Simulation summary

| Compound | Space group | Functional | Remark | In<sub>2</sub>NAs–Ga<sub>2</sub>NAs mixing energy (Pmc21 endmembers as reference) [meV atom⁻¹] |
|---|---|---|---|---|
| InGaNAs | Pmc21 | r²SCAN+D3(BJ) | doubtful: it includes the strain energy of another functional's geometry | 81.51 |